First-principles data

compound & space group & case & functional & result \\
\hline
rutile SnO2 & - & -2% uniaxial strain along [001] & DFT-PBEsol & E(ε) − E(0) 4.884 meV atom⁻¹; σ (uniaxial, tension positive) -6.331 GPa \\
tetragonal ordered Mg0.5Hg0.5Se & I-42d & +2% uniaxial strain along [001] & DFT-r2SCAN & E(ε) − E(0) 0.932 meV atom⁻¹; σ (uniaxial, tension positive) 0.552 GPa \\
rhombohedral cesium osmium fluoride (CsOsF6) & R-3 & +3% uniaxial strain along [1-100], other dimensions held & PET-OMat-S (machine-learned potential) & E(ε) − E(0) 2.928 meV atom⁻¹; σ (uniaxial, tension positive) 0.510 GPa \\
β-InSe & P6_3/mmc & +1% uniaxial strain along [1-100] & r²SCAN+D3(BJ)-ATM & E(ε) − E(0) 0.555 meV atom⁻¹; σ (uniaxial, tension positive) 0.595 GPa \\
monoclinic H1 K1 S1 & P2_1/m & -1.2% biaxial strain in the (001) plane & DFT-PBEsol & E(ε) − E(0) 0.839 meV atom⁻¹; mean in-plane stress (negative in compression) -0.518 GPa \\
trigonal As8 Ga9 N1 & P31m & +1.6% biaxial strain in the (10-10) plane & GFN1-xTB (tight binding) & E(ε) − E(0) 4.098 meV atom⁻¹; mean in-plane stress (negative in compression) 1.804 GPa \\
monoclinic Cd2 Cs2 Po2 S1 & C2/m & +1% uniaxial strain along [001] & DFT-PBEsol & E(ε) − E(0) 0.156 meV atom⁻¹; σ (uniaxial, tension positive) 0.168 GPa \\
triclinic ordered Mg0.5Zn0.5Se0.5S0.5 & P1 & -1.2% biaxial strain in the (001) plane & DFT (LDA) & E(ε) − E(0) 1.682 meV atom⁻¹; mean in-plane stress (negative in compression) -1.026 GPa \\